Calculated properties

Task: estimate the DFT (r2SCAN) result for the (20-21) hexagonal AlPdGd surface [P-62m, No. 189].
Answer: surface energy 1.31 J/m2

Q: What does r²SCAN+rVV10 give for the (100) tetragonal Sc4As2O surface [I4/mmm, No. 139]?
A: The surface energy is 1.18 J/m2.

Task: estimate the DFT (r2SCAN) result for the (100) orthorhombic Ag2GeS3 surface [Cmc21, No. 36].
Answer: surface energy 0.17 J/m2

Task: estimate the r²SCAN+D4 result for the (0001) trigonal Ge2As2Te5 surface [P-3m1, No. 164].
Answer: surface energy 0.13 J/m2

Task: estimate the DFT (r2SCAN) result for the (100) surface of Ba8ZrTi7O24 [I4mm].
Answer: surface energy 1.13 J/m2

Task: estimate the DFT (r2SCAN) result for the (21-31) rhombohedral Be17Nb2 surface [R-3m, No. 166].
Answer: surface energy 2.82 J/m2

Q: What does DFT (r2SCAN) give for the (111) monoclinic LaAsO3 surface [P21/m, No. 11]?
A: The surface energy is 0.46 J/m2.

Task: estimate the r²SCAN+rVV10 result for the (21-31) surface of Sc3Si5 [P-62m].
Answer: surface energy 1.35 J/m2

Task: estimate the DFT (r2SCAN) result for the (010) surface of Zn16VW7O32 [C2].
Answer: surface energy 0.34 J/m2

Q: What does DFT (r2SCAN) give for the (0001) hexagonal Zn3Co2Hf3 surface [P-62m, No. 189]?
A: The surface energy is 1.92 J/m2.

Task: estimate the DFT (r2SCAN) result for the (103) orthorhombic RuNiSc surface [Imma, No. 74] (nonmagnetic calculation).
Answer: surface energy 2.22 J/m2

Task: estimate the r²SCAN+rVV10 result for the (116) tetragonal Zn2Au2K surface [I4/mmm, No. 139].
Answer: surface energy 0.74 J/m2